We ran GAM on tetragonal InSbSe2 in P4/mmm, tetragonal (remark: without LO-TO splitting) and found that its highest-frequency Γ mode without LO–TO splitting is 113 1/cm.

We ran SevenNet-l3i5 (machine-learned potential) on monoclinic AuAsS4 in C2/c, monoclinic and found that its B_0 is 14 GPa.